Simulation summary

At the HISS + transition-state theory with r²SCAN prefactors level, oxygen vacancy containing two hydrogen atoms, low-density amorphous InGaZnO4, 4.75 g/cc (site mean) (remark: a learned potential made the glass; not checked against measurements; a larger cell would probably lower r2SCAN's barrier at some sites) shows a log10 rate constant (s⁻¹) for the lowest-barrier formation of H2 from two metal-bound H, q = 0, T = 100 °C of -6.5, a log10 rate constant (s⁻¹) for the lowest-barrier formation of H2 from two metal-bound H, q = 0, T = 250 °C of -0.8 and a log10 rate constant (s⁻¹) for the lowest-barrier formation of H2 from two metal-bound H, q = 0, T = 400 °C of 2.4.